Simulation summary

formula	symmetry	case	method	remark	result	observed
WN	F-43m	under 8 GPa	SevenNet-0 (machine-learned potential)	-	enthalpy relative to the WC-type phase 401.4 meV atom⁻¹	-
Ca2OsH6	Fm-3m	biaxially strained by +2% in the (110) plane, cell otherwise fixed	GGA-PBEsol	-	strain energy 2.667 meV atom⁻¹; average in-plane stress (tensile positive) 2.852 GPa	-
TlInClBr	P4mm	+2% uniaxial strain along [001], other dimensions held	DFT-LDA	-	direction-averaged hole mass m_h (harmonic mean) 0.251 mₑ; strain energy 1.606 meV atom⁻¹; applied uniaxial stress (σ > 0 for tension) 0.943 GPa	-
In4As3Sb	P3m1	-	GGA-PBE	-	modulus of rigidity (Hill average) 21.33 GPa; Young's modulus (Voigt–Reuss–Hill average) 55.16 GPa; elastic stiffness coefficient c11 73.48 GPa; elastic stiffness coefficient c12 34.20 GPa; elastic stiffness coefficient c13 23.81 GPa; elastic stiffness coefficient c33 89.58 GPa	-
KVF5	Pmc21	-	r²SCAN	-	net spin moment 0.0 μB/atom	-
PtGe2	Pnnm	under biaxial strain of +1% in the (100) plane	GGA-PBE	-	first-shell Pt bond distance (max.) 2.572 angstrom; perpendicular strain ε_⊥ along the (100) normal -1.067 %	-
In5AlN6	P-4m2	under biaxial strain of +0.75% in the (001) plane	r²SCAN	-	strain energy 0.718 meV atom⁻¹; average in-plane stress (tensile positive) 1.139 GPa	-
Zn2STe	P3m1	-	HSE06+D3(BJ)	-	calculated energy band gap 1.3 eV	ZnS0.5Te0.5 (alloy): band gap 2.36 eV
ScBiFe2O6	R3	AFM, alternating (0001) planes	LAK	-	calculated direct band gap 1.931 eV	-
rock-salt HfC	Fm-3m	-1% uniaxial strain along [001]	MACE-MPA-0 (machine-learned potential)	-	lowest zone-center optical phonon frequency (negative if imaginary) 382.2 1/cm	-
CdSe	P63/mmc	-	r²SCAN	without LO-TO splitting	highest optical phonon frequency at Γ 163 1/cm	-
In2B3N5	Fmm2	-	rev-vdW-DF2	-	unit-cell edge length a 6.301 angstrom; cell parameter along the b axis 14.25 angstrom; c-axis length 5.138 angstrom; ρ 4.781 g/cm3; nearest-neighbor distance averaged over all atoms 1.574 angstrom; shortest In nearest-neighbour distance 1.980 angstrom	-
Mn6GaSn	P-6m2	spin-polarized, FM	AM05	-	D(E) averaged from about 0.2 eV below to about 0.2 eV above E_F 1.471 states/eV per atom; near-E_F spin polarization 47.64 %; maximum local spin moment 1.430 μ_B	-
CaTaO3	I4/mcm	-	DFT-LDA	-	volume 12 A^3/atom	-
LaNaTa2O7	I-4m2	-	SevenNet-l3i5 (machine-learned potential)	-	E_form -2.9 eV atom⁻¹	-
MoW2O9	Cmmm	under uniaxial strain of +1.5% in the [001] direction	PET-OMat-S (machine-learned potential)	-	volume 16 A^3/atom	-
TiVO4	P21/c	under biaxial strain of +1.5% in the (001) plane	r²SCAN	-	net spin moment 0.2 μB/atom	-
SnSeTe	-	ultrathin sheet, cell parameters taken from ZrSeTe	GGA-PBEsol	-	D(E) averaged from about 0.2 eV below to about 0.2 eV above E_F 0.417 states/eV per atom	-
InGa5P6	Cm	under biaxial strain of +1.5% in the (001) plane	GGA-PBE	without LO-TO splitting	highest optical phonon frequency at Γ 356 1/cm	-
zinc-blende ZnS	F-43m	under biaxial strain of -3.6% in the (001) plane	HSE	-	calculated energy band gap 3.5 eV	unstrained ZnS (cubic, F-43m): band gap 3.68 eV (298 K)
SnGeTe2	Imma	-	GGA-PBE	-	ΔE relative to the R-3m configuration 12.16 meV atom⁻¹	-
ZrTi2N3	P-3m1	under biaxial strain of -3% in the (0001) plane	GGA-PBEsol	-	D(E) averaged from about 0.2 eV below to about 0.2 eV above E_F 0.357 states/eV per atom; strain energy 30.18 meV atom⁻¹; average in-plane stress (tensile positive) -16.17 GPa	-
Sc2InAlN4	P4/mmm	-	GGA-PBE	-	direction-averaged hole mass m_h (harmonic mean) 0.301 mₑ	-
Ga2Al2BP5	R3m	-	GGA-PBE	-	volume 19 A^3/atom	-